DFT results

monoclinic Mg2Cd2STe3 in Cm, at 1 GPa by DFT (PBEsol) (remark: without LO-TO splitting) → top optical phonon 307 cm⁻¹
LaAgSb in P-6m2 by BEEF-vdW → energy of formation -0.69 eV per atom
tetragonal BeHg4Se5 in I-4 by PET-OMAD-S+D3(BJ) (machine-learned potential) → lowest optical phonon at the zone centre (negative if imaginary) 23.78 cm⁻¹
Ca4PTe2Cl in I4/mmm by DFT (PBEsol) → energy of formation -1.65 eV per atom
triclinic Cu2GaAlSeS3 in P1 by DFT (PBEsol) (remark: without LO-TO splitting) → top optical phonon 427 cm⁻¹
orthorhombic In3VO4 in Imm2 by DFT-LDA → hole mass (harmonic mean over directions) 0.351 m_e
TaV2C2 in R-3m by HSE06 hybrid DFT (remark: without LO-TO splitting) → top optical phonon 678 cm⁻¹
monoclinic ScTe2 in C2/m by DFT (PBEsol) → volume 25.9 Å³ per atom
K5AuBr4 in C2/m by HSE06 hybrid DFT → computed smallest direct gap 3.969 eV
RbCs2P in Fm-3m by r2SCAN+D3(BJ) → volume 38.7 Å³ per atom
hexagonal TiN in P-62m by r2SCAN meta-GGA → energy of formation -1.53 eV per atom [experiment: TiN (B1, Fm-3m): formation enthalpy -336.2 kJ/mol (298 K)]
tetragonal Ag2Zn5Al in I4/mmm by DFT (PBEsol) (remark: without LO-TO splitting) → top optical phonon 255 cm⁻¹
orthorhombic CoRh in Amm2 by HSE12 (remark: doubtful: the cell isn't fully relaxed) → volume 13.6 Å³ per atom
TaTiPd2 in P4mm by r2SCAN+SOC → energy of formation -0.49 eV per atom
Ta2IrCo3 in R-3m by DFT (PBEsol) → energy of formation -0.31 eV per atom
monoclinic TaPtGe in P2_1/m by DFT (PBEsol) → density of states within about 0.2 eV of the Fermi level 0.367 states/eV per atom, shear modulus (Hill average) 75.37 GPa, Young's modulus (Hill average) 200.8 GPa, Poisson's ratio (Hill average) 0.332, longitudinal speed of sound in a polycrystal 4.384 km/s, transverse speed of sound in a polycrystal 2.199 km/s
tetragonal ZrMoNi2Ge4 in P4mm by MACE-MPA-0 (machine-learned potential) → elastic constant C44 91.38 GPa, Poisson's ratio (Hill average) 0.284, longitudinal speed of sound in a polycrystal 5.255 km/s, transverse speed of sound in a polycrystal 2.888 km/s, elastic Debye temperature 383.9 K
tetragonal TaNi6Sn in P4/mmm by r2SCAN meta-GGA → volume 12.3 Å³ per atom
CaGeO3 perovskite in Pnma, (100) plane strained biaxially by -2.25%, remaining dimensions unchanged by r2SCAN+D3(BJ) → static permittivity 14.4 [experiment: CaGeO3 (perovskite, Pnma): static permittivity 25 (approximate, decompressed high-pressure phase, infrared reflectivity)]
tetragonal ScGa3Al2N6 in P-4m2 by r2SCAN meta-GGA → lowest optical phonon at the zone centre (negative if imaginary) 103.3 cm⁻¹, mean lattice thermal conductivity at 300 K 66.40 W/(m K), lattice thermal conductivity across the c axis at 300 K 84.81 W/(m K), lattice thermal conductivity along the c axis at 300 K 29.56 W/(m K), mean lattice thermal conductivity at 300 K with a single isotope of each element 70.07 W/(m K)
rhombohedral Pb4MgS5 in R-3m, at 0.5 GPa by PET-MAD-S 1.6 (machine-learned potential) → lowest optical phonon at the zone centre (negative if imaginary) 33.00 cm⁻¹
tetragonal Sb2CrO2Te3 in I4/mmm, fixed Sb2CrO2Se3 cell by HSE06 hybrid DFT → net moment 0.40 μB per atom
Rb2VI3F in Immm by PET-OMat-S (machine-learned potential) (remark: without LO-TO splitting) → top optical phonon 310 cm⁻¹
monoclinic PbAg2SiSTe3 in Cm by r2SCAN+rVV10 (remark: doubtful) → hole mass (harmonic mean over directions) 0.422 m_e
monoclinic RbKP2F8 in C2, fixed RbKAs2F8 cell by BEEF-vdW → computed smallest direct gap 4.970 eV
Ga8TeSe7 in P3m1, -1.5% uniaxial strain along [11-20] by PET-MAD-S 1.6+D3(BJ) (machine-learned potential) (remark: without LO-TO splitting) → top optical phonon 310 cm⁻¹
La2IrNi in R3m by HSE06+D3(BJ) → density of states within about 0.2 eV of the Fermi level 0.725 states/eV per atom
tetragonal ScZnAg2 in P4mm by r2SCAN meta-GGA → density 7.627 g/cm³, mean distance to the nearest neighbour 2.804 Å, lattice constant a 3.341 Å, lattice constant c 6.359 Å, mean distance from the Zn site to its 14 nearest neighbours 3.016 Å
NbIO4F2 in P1 by HSE06+D3(BJ) (remark: doubtful) → hole mass (harmonic mean over directions) 1.235 m_e
Pb2Bi2STe4 in R3m by r2SCAN+rVV10 → hole mass (harmonic mean over directions) 0.766 m_e
BaMgNF in P4/nmm by PET-MAD-S 1.6+D3(BJ) (machine-learned potential) → energy of formation -2.10 eV per atom
Cu2MgIn2Se5 in Cm by r2SCAN meta-GGA (remark: without LO-TO splitting) → top optical phonon 308 cm⁻¹